Computed values

When NbTeF2 (P4/mmm, #123) is calculated with LDA+U, the density of states within about 0.2 eV of the Fermi level is 0.562 states/eV per atom and the mean Fermi velocity is 4.682 10⁵ m/s.